First-principles data

* Ir(CH2CHCHCH2)Cp adsorbed on Ir(211): RPBE//rev-vdW-DF2 (remark: the same calculation in rev-vdW-DF2 missed its lab check) formation energy (against Ir(CH2CHCHCH2)Cp(g)) -1.84 eV, formation energy (against Ir(s), CH4(g) and H2(g)) 10.38 eV
* CHCHCCH2O_ads on ruthenium (10-11): RPBE//rev-vdW-DF2 (remark: the same calculation in rev-vdW-DF2 missed its lab check) formation energy (against CH4(g), H2O(g) and H2(g)) 4.71 eV
* substitutional fluorine impurity (F_O) in low-density (5.53 g cm⁻³) amorphous InGaZnO4, mean over sites, EF = E_CBM, vs. ½F2 and ½O2: HSE06 (relaxed in HSE06) (remark: a learned potential made the glass; not checked against measurements; some of its traps are shallow in r2SCAN, and may ionise in a larger cell) formation energy (charge -1) 0.10 eV
* atomic H on Mo(111): RPBE//rev-vdW-DF2 (remark: the same calculation in rev-vdW-DF2 missed its lab check) formation energy (against H2(g)) -0.46 eV
* substitutional hydrogen on an oxygen site, H_O, in amorphous indium gallium zinc oxide (In:Ga:Zn = 1:1:2), mean over 6 sites with 1 In + 1 Ga + 2 Zn around the site, Fermi level at the conduction band minimum, against ½O2 and ½H2: HSE06 (remark: a learned potential made the glass; not checked against measurements; some of its traps are shallow in r2SCAN, and may ionise in a larger cell) formation energy (charge -1) 4.37 eV
* C adatom on Rh(111) precovered with 6.0 N atoms per nm², surface cell area 1.01 nm²: r2SCAN+rVV10//rev-vdW-DF2 (remark: the same calculation in rev-vdW-DF2 missed its lab check on clean surfaces; the layer has a lower arrangement that the search missed; the slab's lower magnetic state isn't used) formation energy (against CH4(g) and H2(g)) 2.27 eV, change in adsorption energy from the clean surface (positive if weaker) 0.87 eV
* SiClN(CH3)2 adsorbed on the Si-terminated Mo3Si(110) surface: r2SCAN+rVV10//rev-vdW-DF2 (remark: the same calculation in rev-vdW-DF2 missed its lab check) formation energy (against CH4(g), NH3(g), SiH4(g), HCl(g) and H2(g)) -0.66 eV
* H_i in the interfacial region of Si2N2O on Si(001), 4.3 Å into the amorphous Si2N2O from interface 2, bonded to 1 N at charge +1, bonded to 2 Si at charge -1, Fermi level at the VBM of Si, against H2 molecules: HISS (remark: one site in one model; its depth differs with its charge; not checked against measurements) formation energy (charge -1) 2.37 eV
* Al(CH3CH(CH2)CH3)2* on Al-terminated RuAl(100): rev-vdW-DF2 (remark: this method missed its lab check) formation energy (against Al(s), CH4(g) and H2(g)) 4.38 eV
* CHNH adsorbed on the Si-terminated NiSi2(111) surface: rev-vdW-DF2 (remark: this method missed its lab check) formation energy (against CH4(g), NH3(g) and H2(g)) 1.70 eV
* an interstitial N2 molecule in amorphous In-Ga-Zn oxide (In:Ga:Zn = 1:3:2), mean over sites beside voids, Fermi level at the conduction band minimum, against N2 gas: r2SCAN (remark: a learned potential made the glass; not checked against measurements; without dispersion) formation energy (charge 0) 0.92 eV
* substitutional fluorine impurity (F_O) in amorphous In-Ga-Zn-O of composition In:Ga:Zn = 3:1:2, O site, originally CN = 3 with r(O–In) = 2.09, 2.10, 2.15 Å, EC − EF = 0, w.r.t. ½F2 and ½O2: HISS (remark: a learned potential made the glass; not checked against measurements; one site in one model) formation energy (charge +1) -0.67 eV
* one added water molecule (whole or as two hydroxyls) in amorphous Ga2O3, at a site beside a void where it rests at charge 0 as two hydroxyls, with O bonded to Ga at 1.92 Å, Ga at 1.94 Å, and O bonded to Ga at 1.88 Å, Ga at 1.95 Å, Fermi level at the conduction band minimum, against water vapour: HISS (remark: a learned potential made the glass; not checked against measurements, and a related check on crystals missed; without dispersion; one site in one model) formation energy (charge 0) -0.52 eV
* interstitial H near the interface of monoclinic HfO2(001) on amorphous SiO2, 0.6 Å into the monoclinic HfO2 from interface 2, bonded to 1 O at charge +2, bonded to 1 Hf + 1 Si at charge -1, Fermi level at the VBM of monoclinic HfO2, against H2 molecules: HSE06 (remark: one site in one model; a lower state of another sort isn't counted; the H stays a proton, with its electrons on the stack's own atoms; not checked against measurements) formation energy (charge 0) 2.17 eV
* Ta(CH3)Cl2 adsorbed on the Al-terminated Al3Ta(110) surface: rev-vdW-DF2 (remark: this method missed its lab check) formation energy (against Ta(s), CH4(g), HCl(g) and H2(g)) -2.08 eV
* MoO(OH)* on Si-terminated t-MoSi2(112): RPBE//rev-vdW-DF2 (remark: the same calculation in rev-vdW-DF2 missed its lab check; some starts fell apart, so it may be short-lived) formation energy (against Mo(s), H2O(g) and H2(g)) -1.27 eV